r2SCAN+rVV10 gives Ba3IrC (space group Pmmm) a largest site-resolved magnetic moment of 0.13 μB, a magnetic polarization J of 0.07 T, a modulus of the electron spin polarization P(EF) of 1 % and a min(E_non-FM) − EFM of 147 meV per magnetic atom.

r²SCAN predicts that Y2ZnS4 (space group Fd-3m) has a total magnetic moment per atom of 0.00 μ_B/atom.

r2SCAN+rVV10 predicts that a (101)-oriented PdTl2 surface (space group I4/mcm) has a work function φ of 4.01 eV.

PBE (five facets) gives RuAl (B2) for Al richness = 0.27 an averaged surface energy of 1.86 J m⁻², a fraction of the surface made up of the dominant crystal faces of 70.6 % and a work function spread of 524 meV.

HSE06+D3 gives TlCuAl2Te4 (space group I-4m2) an E_form of -0.42 eV/atom.

r2SCAN+rVV10 predicts that α-quartz GeO2 (space group P3121) has a total magnetic moment per atom of 0.00 μ_B/atom.

r2SCAN+rVV10 gives a (001)-oriented Tl(BF4)F2 surface (space group P2_1) a depth of the valence band maximum below the vacuum level in semilocal DFT of 11.27 eV and an electron affinity Eea calculated with a semilocal XC functional of 8.60 eV.

vdW-DF-cx predicts that Zr3ICl2 (space group C2/m) has an energy per unit area required to peel a layer from the bulk of 16.5 meV/Å².